monoclinic SnSbBS4 (P21, No. 4) by r2SCAN+rVV10 => field gradient Vzz (B) 2.45 ×10²¹ V/m², field gradient's asymmetry (B) 0.03, quadrupole coupling size (B) 2.40 MHz, highest NQR line (B) 1.20 MHz
monoclinic PbCu4(SeO3)4Br2 (C2/c, No. 15) by r2SCAN+U => field gradient Vzz (Pb) -2.93 ×10²¹ V/m², field gradient's asymmetry (Pb) 1, field gradient Vzz (Br) 6.64 ×10²¹ V/m², field gradient's asymmetry (Br) 0.25, quadrupole coupling size (Br) 49.5 MHz, highest NQR line (Br) 25.0 MHz
monoclinic Sr6Sb3P (P21/c, No. 14) by r2SCAN+rVV10 => field gradient Vzz (P) 1.89 ×10²¹ V/m², field gradient's asymmetry (P) 0.83
orthorhombic FrTl2F7 (Cmmm, No. 65) by r2SCAN => field gradient Vzz (Fr) 17.6 ×10²¹ V/m², field gradient's asymmetry (Fr) 0.90, field gradient Vzz (Tl) -10.7 ×10²¹ V/m², field gradient's asymmetry (Tl) 0.47
rhombohedral K4Y3ScS8 (R-3m, No. 166) by r2SCAN+rVV10 => field gradient Vzz (Y) 2.29 ×10²¹ V/m², field gradient's asymmetry (Y) 0.24, field gradient Vzz (Sc) 0.43 ×10²¹ V/m², field gradient's asymmetry (Sc) 0.00, quadrupole coupling size (Sc) 2.29 MHz, highest NQR line (Sc) 0.491 MHz
monoclinic Mg2Si2AsP3 (C2, No. 5) by r2SCAN => field gradient Vzz (Mg) 1.32 ×10²¹ V/m², field gradient's asymmetry (Mg) 0.12, quadrupole coupling size (Mg) 6.36 MHz, highest NQR line (Mg) 1.90 MHz, field gradient Vzz (Si) 0.40 ×10²¹ V/m², field gradient's asymmetry (Si) 0.22
cubic Dy2CdTe4 (Fd-3m, No. 227) by r2SCAN+rVV10 => field gradient Vzz (Cd) 0.00 ×10²¹ V/m², field gradient Vzz (Te) 19.1 ×10²¹ V/m², field gradient's asymmetry (Te) 0.00
KAgB2Cl8 (R-3) by r2SCAN => field gradient Vzz (B) -0.11 ×10²¹ V/m², field gradient's asymmetry (B) 0.00, quadrupole coupling size (B) 0.108 MHz, highest NQR line (B) 0.054 MHz